{"formula": "Y-doped cubic SrTiO₃ (Pm-3m) with 12.5% of the Sr sites substituted (2.1×10²¹ cm⁻³)", "case": "neutral dopants arranged periodically, fixed undoped r2SCAN cell, without spin-orbit interaction", "xc": "LAK on r2SCAN geometries", "remark": "the same calculation in HSE06 missed its lab check; forms that distort the whole host were lower", "optical effective mass (undoped host with as many electrons in rigid bands) [m_e]": 0.818, "unscreened plasma energy (undoped host with as many electrons in rigid bands) [eV]": 1.88}
{"formula": "Si₃Ge in the P-4m2 structure with 6.25% substitution of Ge by Be (7.5×10²⁰ cm⁻³)", "case": "ordered alloy supercell, periodic charge-neutral doping, pristine r2SCAN lattice constants, SOC not included", "xc": "TASK on r2SCAN geometries", "remark": "the same calculation in HSE06 missed its lab check", "optical effective mass (undoped host with as many holes in rigid bands) [m_e]": 0.344, "unscreened plasma energy (undoped host with as many holes in rigid bands) [eV]": 2.46}
{"formula": "AlAs (F-43m) with Ge on 6.25% of the As sites (1.4×10²¹ cm⁻³)", "case": "periodic array of neutral dopants, at the undoped r2SCAN lattice, no spin-orbit coupling", "xc": "r2SCAN", "remark": "the same calculation in HSE06 missed its lab check", "optical effective mass (undoped host with as many holes in rigid bands) [m_e]": 0.578, "unscreened plasma energy (undoped host with as many holes in rigid bands) [eV]": 1.80}
{"formula": "F-43m BAs host with magnesium incorporated at 1.56% of the boron lattice positions (5.7×10²⁰ cm⁻³)", "case": "neutral dopants arranged periodically, fixed undoped r2SCAN cell, without spin-orbit interaction", "xc": "TASK on r2SCAN geometries", "remark": "the same calculation in HSE06 missed its lab check", "optical effective mass (undoped host with as many holes in rigid bands) [m_e]": 0.292, "unscreened plasma energy (undoped host with as many holes in rigid bands) [eV]": 1.64}
{"formula": "cubic SrTiO3 (Pm-3m) with La on 3.7% of the Sr sites (6.2×10²⁰ cm⁻³)", "case": "periodic array of neutral dopants, at the undoped r2SCAN lattice, no spin-orbit coupling", "xc": "TASK on r2SCAN geometries", "remark": "the same calculation in HSE06 missed its lab check; forms that distort the whole host were lower", "optical effective mass (undoped host with as many electrons in rigid bands) [m_e]": 0.748, "unscreened plasma energy (undoped host with as many electrons in rigid bands) [eV]": 1.07}
{"formula": "crystalline BAs (F-43m) containing 3.12 Se_As impurities per hundred As sites (1.1×10²¹ cm⁻³)", "case": "neutral dopants arranged periodically, fixed undoped r2SCAN cell, without spin-orbit interaction", "xc": "r2SCAN", "remark": "the same calculation in HSE06 missed its lab check", "optical effective mass (undoped host with as many electrons in rigid bands) [m_e]": 0.373, "unscreened plasma energy (undoped host with as many electrons in rigid bands) [eV]": 2.06}
{"formula": "GaAlAs₂ in the P-4m2 structure with 1.56% substitution of As by S (3.4×10²⁰ cm⁻³)", "case": "ordered alloy supercell, periodic charge-neutral doping, pristine r2SCAN lattice constants, SOC not included", "xc": "TASK on r2SCAN geometries", "remark": "the same calculation in HSE06 missed its lab check", "optical effective mass (undoped host with as many electrons in rigid bands) [m_e]": 0.281, "unscreened plasma energy (undoped host with as many electrons in rigid bands) [eV]": 1.30}
{"formula": "AlSb (F-43m) with Ge on 6.25% of the Sb sites (1.1×10²¹ cm⁻³)", "case": "periodic array of neutral dopants, at the undoped r2SCAN+rVV10 lattice, no spin-orbit coupling", "xc": "r2SCAN", "remark": "the same calculation in HSE06 missed its lab check", "optical effective mass (undoped host with as many holes in rigid bands) [m_e]": 0.443, "unscreened plasma energy (undoped host with as many holes in rigid bands) [eV]": 1.83}
{"formula": "GaP (F-43m) with S on 6.25% of the P sites (1.5×10²¹ cm⁻³)", "case": "periodic array of neutral dopants, at the undoped r2SCAN lattice, no spin-orbit coupling", "xc": "r2SCAN", "remark": "the same calculation in HSE06 missed its lab check; the sampled k-points may miss some valleys", "optical effective mass (undoped host with as many electrons in jellium) [m_e]": 0.401, "unscreened plasma energy (undoped host with as many electrons in jellium) [eV]": 2.30}
{"formula": "Si3Ge (P-4m2) with Tl on 4.17% of the Si sites (1.5×10²¹ cm⁻³)", "case": "ordered alloy, periodic array of neutral dopants, site beside 2 Si and 2 Ge, at the undoped r2SCAN lattice, site symmetry mm2, no spin-orbit coupling", "xc": "HSE06 on r2SCAN geometries", "remark": "this method missed its lab check; another form is close in energy, and other methods may prefer it", "optical effective mass (undoped host with as many holes in rigid bands) [m_e]": 0.375, "unscreened plasma energy (undoped host with as many holes in rigid bands) [eV]": 2.36}
{"formula": "InAlP₂ (P-4m2) with 1.56% of the P sites occupied by S (3.4×10²⁰ cm⁻³)", "case": "ordered alloy supercell, periodic charge-neutral doping, pristine r2SCAN lattice constants, SOC not included", "xc": "TASK on r2SCAN geometries", "remark": "the same calculation in HSE06 missed its lab check", "optical effective mass (undoped host with as many electrons in rigid bands) [m_e]": 0.504, "unscreened plasma energy (undoped host with as many electrons in rigid bands) [eV]": 0.965}
{"formula": "GaAlAs2 (P-4m2) with Te on 3.12% of the As sites (6.8×10²⁰ cm⁻³)", "case": "ordered alloy, periodic array of neutral dopants, at the undoped r2SCAN lattice, no spin-orbit coupling", "xc": "TASK on r2SCAN geometries", "remark": "the same calculation in HSE06 missed its lab check", "optical effective mass (undoped host with as many electrons in rigid bands) [m_e]": 0.337, "unscreened plasma energy (undoped host with as many electrons in rigid bands) [eV]": 1.67}